Simulation summary

a Pnnm RuAs2 (010)/F-43m BAs (110) stack was studied in r2SCAN+rVV10, where its work of separation W_sep equals 1.20 J/m2, its shortest nearest-neighbour distance across the interface equals 2.07 angstrom and its interface dipole potential step ΔV equals -0.05 eV.
a P-4m2 InGaSb2 (001) [zincblende (100)]/R-3m AgScO2 (01-12) stack was studied in r2SCAN+rVV10, where its work of separation W_sep equals 0.81 J/m2, its shortest nearest-neighbour distance across the interface equals 1.93 angstrom and its interface dipole potential step ΔV equals 0.97 eV.
Within r2SCAN+rVV10, an I4/mmm In (101)/F-43m ZnSe (110) stack (remark: this method failed a lab check: work of separation) is found to have a work of separation W_sep of 0.44 J/m2.
GaAs (110) with a ScZn12 overlayer was studied in DFT-r2SCAN, where its specific interfacial energy equals 0.62 J/m2.
crystalline W3TiN4 on amorphous Al2O3 with 4.5 O/nm² between them was studied in r2SCAN with HSE06 band edges (remark: a learned potential made the glass; doubtful), where its E_F − E_v at the interface equals 3.499 eV.
I4/mcm Ir3Si(001) on Fm-3m NaI(100) was studied in r2SCAN+rVV10, where its shortest nearest-neighbour distance across the interface equals 2.66 angstrom and its interface dipole potential step ΔV equals 1.95 eV.
Si (110) with a CaSi overlayer, with interfacial B was studied in r2SCAN with HSE06 band edges (remark: this method failed its lab check), where its E_c − E_F at the interface equals 0.58 eV and its E_F − E_v at the interface equals 0.54 eV.
Within r2SCAN with hybrid band edges, a 4H-SiC channel with an a-Zr0.6Tm0.4O1.8 dielectric (remark: a learned potential made the glass; this method failed a lab check: barrier for electrons; 4f levels left out) is found to have a conduction-edge offset (insulator relative to the semiconductor) of 0.403 eV.
Within a dielectric-dependent hybrid with spin–orbit coupling, the junction between β-Al1.25In0.25Ga0.5O3 and β-Al1.5In0.25Ga0.25O3 on a (010) β-Ga2O3 substrate (remark: this method failed a lab check: barrier for holes) is found to have a valence band offset of the first layer with respect to the second layer of 0.047 eV.
the junction between CaSnO3 and KNbxSb1−xO3 (x = 0.5) on a (001) KSbO3 substrate was studied in a dielectric-dependent hybrid with spin–orbit coupling, where its valence band offset of the first layer with respect to the second layer equals -0.300 eV, its computed energy gap of the first layer equals 4.942 eV and its computed energy gap of the second layer equals 4.620 eV.
Within r2SCAN+rVV10, an I-42m Ag2ZnSnS4 (001)/Fm-3m K2Pt (110) stack is found to have a work of separation W_sep of 0.86 J/m2, a shortest nearest-neighbour distance across the interface of 2.59 angstrom and an interface dipole potential step ΔV of 1.11 eV.
a F-43m CdSe (110)/P-4m2 CdZnTe2 (100) [zincblende (110)] stack, coincidence cell 2 was studied in r2SCAN+rVV10, where its ideal work of separation equals 0.86 J/m2, its smallest atom-to-atom distance between the two slabs equals 2.46 angstrom and its interfacial dipole shift equals -0.08 eV.